DFT results

| Compound | Case | Theory | Remark | ΔGRC relative to isolated reactants (T = 25 °C) [kJ mol⁻¹] | Gibbs free energy of the intermediate (adduct) relative to the separated reactants at 25 °C [kJ mol⁻¹] | ΔG‡(TS2) with respect to the separated reactants for Si–N bond scission at 25 °C [kJ mol⁻¹] | ΔG(separated reactants → product complex) at 25 °C [kJ mol⁻¹] |
|---|---|---|---|---|---|---|---|
| the aqueous cleavage of the Si-N bond of Si(OH)3-NHSiH3 (a cluster model of silicon nitride) by acid hydrolysis with H3O⁺ | no further explicit waters, etchant at 1 mol/L, associative path | r2SCAN-D4/SMD//B3LYP-D4 | this method missed its lab check; with so few waters the separated reactants lie too high, so the etchant seems too reactive | -33.9 | -27.6 | 20.0 | -93.3 |